Calculations on an Al atom (bonded to 3 C, and to O of the surface) of intact adsorbed AlEt3 on Si(100)-(2×1) with one OH and one H coadsorbed on each dimer in a non-alternating arrangement along the row (areal coverage of 0.85 per square nanometer) with r2SCAN on r2SCAN+rVV10 geometries yield a Bader atomic charge q(Al) in the electronic ground state of 2.30 e, a q_Bader(Al) with the core hole (hole charge included) of 2.37 e and a Bader electrons gained by the adsorbate upon core-hole creation (overestimates the charge transfer) of 0.14. Calculations on an Al atom (in C2H6Al; bonded to 2 C, and to 3 Mo of the surface) of the adsorbed product of the step AlMe3 → AlMe2* + Me* on uncovered (110) face of molybdenum (areal coverage of 0.89 per square nanometer) with r2SCAN on r2SCAN+rVV10 geometries (remark: the product may have lower forms) yield a Bader atomic charge q(Al) in the electronic ground state of 1.65 e, a q_Bader(Al) with the core hole (hole charge included) of 0.78 e and a Bader electrons gained by the adsorbate upon core-hole creation (overestimates the charge transfer) of 1.60. With r2SCAN on r2SCAN+rVV10 geometries, we obtain for a surface Al atom (bonded to 7 Al, and to F of the adsorbate; 0.3 Å above the adsorbate-free surface's top heavy atom) beside reacted WF6 (split into F5W (on Al) and F (on Al)) on bare Al(111) (coverage 0.91 per nm²) (remark: other products may be lower) a Bader atomic charge q(Al) in the electronic ground state of 0.98 e and a q_Bader(Al) with the core hole (hole charge included) of -0.20 e. Calculations on a nitrogen interstitial adjacent to hydrogen at an interstitial site (N_{i}–H_{i}) in AlN (charge state -2) with DFT-r2SCAN yield a Bader atomic charge at a single Al site (distance to defect centre: 2.7 Å) of 2.40 e, a Bader atomic charge at a single Al site (distance to defect centre: 2.8 Å) of 2.41 e, a Bader atomic charge at a single N site (distance to defect centre: 2.9 Å) of -2.37 e, a mean Bader charge on 2 N atoms at 3.0 Å from the defect centre of -2.39 e, a Bader atomic charge at a single N site (distance to defect centre: 3.6 Å) of -2.39 e and a mean Bader charge on 2 N atoms at 3.7 Å from the defect centre of -2.38 e. With r2SCAN on r2SCAN+rVV10 geometries, we obtain for a surface Al atom (bonded to 6 Ru and 3 Al, and to Ta of the adsorbate; 0.1 Å below the adsorbate-free surface's top heavy atom) beside reacted Ta(NMe2)5 (split into C8H24N4Ta (on Al and Ru), C2H5N (on Al and Ru) and H (on Ru)) on clean (110) surface of RuAl (areal coverage of 1.00 per square nanometer) (remark: other products may be lower) a Bader atomic charge q(Al) in the electronic ground state of 1.77 e and a q_Bader(Al) with the core hole (hole charge included) of 0.29 e. Calculations on Al on Ga's site next to interstitial O in InGaZnO4 [P2/m] (Ga and Zn ordered in rows, charge 0, on the O site with 1 Ga at 1.94 Å and 3 In at 2.21 to 2.23 Å, atom: Al with 5 O at 1.83 to 1.90 Å, part of the defect) with DFT-r2SCAN yield a ground-state q_Bader(Al) of 2.50 e. Calculations on a surface Al atom (bonded to 6 Ni and 2 Al, and to C and Al of the adsorbate; 0.3 Å above the adsorbate-free surface's top heavy atom) beside intact adsorbed AlMe3 on bare NiAl(110) (coverage 1.08 per nm²) with r2SCAN on r2SCAN+rVV10 geometries yield a Bader atomic charge q(Al) in the electronic ground state of 1.77 e and a q_Bader(Al) with the core hole (hole charge included) of 0.25 e. Calculations on a silicon-on-aluminum substitution adjacent to a carbon-on-oxygen substitution (SiAl–CO) in alpha-Al2O3 (charge -1, atom: Al with 1 C at 1.86 Å and 5 O at 1.89 to 2.06 Å, 1.9 Å from the defect) with DFT-r2SCAN yield a ground-state q_Bader(Al) of 2.45 e and a Δq_Bader(Al) relative to the pristine bulk of -0.06 e. With r2SCAN on r2SCAN+rVV10 geometries, we obtain for an Al atom (in AlCl2; bonded to 2 Cl, and to 2 O of the surface) of the adsorbed product of the step O-H* + AlCl3 → O-AlCl2* + HCl on hydroxyl-covered wurtzite-type ZnO(0001) bearing 5.6 bridge-bonded OH groups per square nanometer (areal coverage of 0.92 per square nanometer) (remark: the slab has an unscreened polarization field; the product may have lower forms) a Bader atomic charge q(Al) in the electronic ground state of 2.43 e, a q_Bader(Al) with the core hole (hole charge included) of 2.73 e and a Bader electrons gained by the adsorbate upon core-hole creation (overestimates the charge transfer) of 0.35. With DFT-r2SCAN, we obtain for interstitial Al in IrO2 [P42/mnm] a Bader charge on Al of 2.55 e, a local magnetic moment on Al of 0.0 μB, a relaxation volume ΔV_rel of 13.3 Å3 and a minimum Al-O distance of 1.78 Å. Calculations on an Al atom (bonded to 7 Ti at 2.68 to 2.92 Å and 1 Hf at 2.75 Å; 3.8 Å from the defect's centre; 0.3 Å into the electrode from the electrode's outer plane) at Si on Hf's site (3.2 Å into the amorphous HfO2 from the electrode's outer plane) in a stack of amorphous HfO2 sandwiched between Ti3AlC(001) electrodes with DFT-r2SCAN (remark: one small model of the interface; the stack's own moments are left out) yield a net atomic charge of Al from Bader analysis of the ground state of -1.14 e. Calculations on cleavage fracture on a (0001) plane decorated with Al_Co substitutional defects in Co [P63/mmc] (4.78 Al atoms/nm² (1 per 4 primitive in-plane cells), charge-neutral supercell, cleavage plane between atomic layers 1.98 Å apart, Al in the crystal prior to cleavage) with DFT-PBEsol yield a Bader charge on Al of 1.94 e, a minimum Al-Co distance of 2.457 Å, a local magnetic moment on Al of 0.06 μB and an out-of-plane expansion at the sheet of 0.08 Å. Calculations on an Al atom (bonded to 3 N of the surface) of reacted AlMe2Cl (split into Al (on N), 2 × CH3 (on Si) and Cl (on Si)) on clean β-Si3N4(0001) surface (areal coverage of 0.67 per square nanometer) with r2SCAN on r2SCAN+rVV10 geometries (remark: the surface is metastable, as it has a lower form; other products may be lower) yield a Bader atomic charge q(Al) in the electronic ground state of 2.37 e, a q_Bader(Al) with the core hole (hole charge included) of 2.51 e and a Bader electrons gained by the adsorbate upon core-hole creation (overestimates the charge transfer) of 0.73. With DFT-r2SCAN, we obtain for vacancy-assisted aluminum migration in CTa [Fm-3m] (on the C sublattice, in a pair with one C vacancy) a Bader charge on Al in the most stable configuration of 0.61 e, a μ(Al) in the lowest-energy state of 0.0 μB, a defect-induced volume change upon relaxation, lowest-energy state of 9.3 Å3 and a d_min(Al-Ta) in the lowest-energy configuration of 2.39 Å. With DFT-r2SCAN, we obtain for Al on Ni's site in amorphous Ni55W45 (mean over sites) (remark: a learned potential made the glass) a Bader charge of Al of 1.90 e, a Bader region volume of the Al atom of 5.4 Å3, a magnetic moment of Al of 0.0 μB and a shortest Al–X distance (X = any atom) of 2.34 Å. Calculations on single Al atom on free-standing monolayer 1H-MoS2 with a V_MoS3 vacancy complex (one Mo and three neighbouring S, cut from the upper face) (adsorption site on approach from below) with r2SCAN+rVV10 yield a Bader charge of Al of 1.86 e, an Al magnetic moment (Hirshfeld) of 0.07 μB, a net spin moment of 1 μB, a shortest Al-S distance of 2.28 Å and a shortest Al-Mo distance of 2.67 Å. With DFT-r2SCAN, we obtain for vacancy-assisted aluminum migration in HfN [Fm-3m] (on the Hf sublattice, in a pair with one Hf vacancy) a Bader charge on Al in the most stable configuration of 2.52 e, a μ(Al) in the lowest-energy state of 0.0 μB, a defect-induced volume change upon relaxation, lowest-energy state of -7.8 Å3 and a d_min(Al-N) in the lowest-energy configuration of 2.00 Å. With r2SCAN on r2SCAN+rVV10 geometries, we obtain for an Al atom (in C2H6Al; bonded to 2 C, and to 2 O of the surface) of reacted AlHMe2 (split into C2H6Al (on O) and H (on Si)) on amorphous SiO2 with 4.1 OH per nm² (coverage 0.69 per nm²) (remark: one small patch, and a learned potential made the glass; the surface is metastable, as it has a lower form; other products may be lower) a Bader atomic charge q(Al) in the electronic ground state of 2.35 e, a q_Bader(Al) with the core hole (hole charge included) of 2.52 e and a Bader electrons gained by the adsorbate upon core-hole creation (overestimates the charge transfer) of 0.24. With DFT-r2SCAN, we obtain for migration of the aluminum interstitial in CNb [Fm-3m] a net Bader charge of the Al atom in the transition state of 2.28 e, a μ(Al) at the transition state of 0.0 μB, a relaxation volume ΔV_rel at the transition state of 20.1 Å3, a d_min(Al-C) at the TS of 1.83 Å and a d_min(Al-Nb) at the TS of 2.18 Å. Calculations on an added Al atom (bonded to 2 N at 1.98 to 2.29 Å, 2 Ti at 2.98 to 3.10 Å and 2 Zr at 2.99 to 3.12 Å; in the electrode's outer plane that the polarization points towards) at Al on Ti's site (in the electrode's outer plane that the polarization points towards) in a stack of TiN(111)–Hf0.5Zr0.5O2–TiN(111) sandwich structure with Hf0.5Zr0.5O2 in the orthorhombic phase with DFT-r2SCAN (remark: one small model of the interface; includes a wider rearrangement of the stack; atoms move off their sites; the stack's own moments are left out) yield a net atomic charge of Al from Bader analysis of the ground state of 0.29 e. With r2SCAN on r2SCAN+rVV10 geometries, we obtain for an Al atom (bonded to O and 2 C, and to O of the surface) of intact adsorbed AlMe2(OiPr) on Ir(111) with one fcc-bound O atom per four top-layer Ir atoms (2×2 periodicity) (areal coverage of 0.98 per square nanometer) (remark: at best metastable, as a reacted form is lower) a Bader atomic charge q(Al) in the electronic ground state of 2.35 e, a q_Bader(Al) with the core hole (hole charge included) of 2.56 e and a Bader electrons gained by the adsorbate upon core-hole creation (overestimates the charge transfer) of 0.39. Calculations on an Al atom (bonded to 5 O at 1.80 to 2.06 Å and 1 N at 2.06 Å; 2.1 Å into the amorphous Al2O3 from the electrode's outer plane) in a stack of amorphous Al2O3 sandwiched between TiN(001) electrodes with DFT-r2SCAN (remark: one small model of the interface; the stack has a lower, rebuilt form) yield a net atomic charge of Al from Bader analysis of the ground state of 2.59 e and a change in the atom's electron count on creating its core hole, for bands within about 1 eV of the Fermi level of 0.03. With r2SCAN (VASP), we obtain for Al_Ga at the (111) intrinsic stacking fault in GaP [F-43m] (charge state 0) a Q_Bader(Al), site nearest the fault plane of 2.1 e, a d_min(Al–P) at the site closest to the fault plane of 2.365 Å, a distance of the Al atom from its nominal position when occupying the site nearest the fault plane of 0.01 Å, a Bader charge on Al in the bulk-like region far from the fault of 2.1 e, a smallest aluminum–phosphorus separation well away from the fault of 2.363 Å and a distance of the Al atom from its ideal site in the bulk-like region far from the fault of 0.00 Å. Calculations on one Al atom on a free-standing octahedral (1T) PtS2 monolayer missing one S atom from its upper face (adsorption site on approach from below) with r2SCAN+rVV10 yield a Bader charge of Al of 1.63 e, an Al magnetic moment (Hirshfeld) of 0.00 μB, a net spin moment of 1 μB and a shortest Al-S distance of 2.31 Å.